Computed values

Cu3PS4 in Pmn21 / MACE-MPA-0+D3(BJ) (machine-learned potential) / E_f -0.4 eV atom⁻¹